Simulation summary

HSE06 predicts that Os_i in diamond cubic elemental silicon (#227) (charge +1, spin 1/2, about D2d symmetry, nucleus: Si with 4 Si at 2.35 Å, 5.95 Å from the atom with the most spin, mean of 4 alike) (remark: sensitive to the k-mesh) has a net spin on the atom (in its Voronoi cell) of 0.007 electrons, a net s spin on the atom (in its PAW sphere) of 0.001 electrons and a net p spin on the atom (in its PAW sphere) of 0.002 electrons. PBEsol on HSE06 geometries predicts that Fe_i in α-quartz silicon(IV) oxide (#154) (charge +1, spin 3/2, about C2 symmetry, nucleus: Si with 4 O at 1.59 to 1.65 Å, 2.73 Å from the atom with the most spin) has a net spin on the atom (in its Voronoi cell) of -0.001 electrons. r2SCAN on HSE06 geometries gives the (P_Si + H_i) complex in 4H-carborundum (#186) (4H polytype, charge +1, spin 1/2, on the hexagonal site of Si, about C3v symmetry, nucleus: P with 1 H at 1.75 Å and 3 C at 1.77 Å, part of the defect and with the most spin) (remark: this charge is never the stable one) a net spin on the atom (in its Voronoi cell) of 0.405 electrons. DD-PBE0 on HSE06 geometries predicts that the (V_O + H_i) complex in m-hafnium(IV) oxide (charge -2, spin 1/2, on the O site with 4 Hf at a mean 2.20 Å, about C1 symmetry, nucleus: Hf with 6 O at 2.06 to 2.26 Å, 3.38 Å from the atom with the most spin) has a net spin on the atom (in its Voronoi cell) of 0.121 electrons.